Computed values

Q: What does rev-vdW-DF2 give for CH3CH2I adsorbed on Mo(110) precovered with 1.1 PhMe per nm² (1.75 nm² cell)?
A: The minimum bond length from adsorbed-species iodine to surface molybdenum is 2.79 angstrom, the intra-adsorbate C–H bond length is 1.10 angstrom, the d(C–C) in the adsorbate is 1.50 angstrom and the intra-adsorbate C–I bond length is 2.31 angstrom.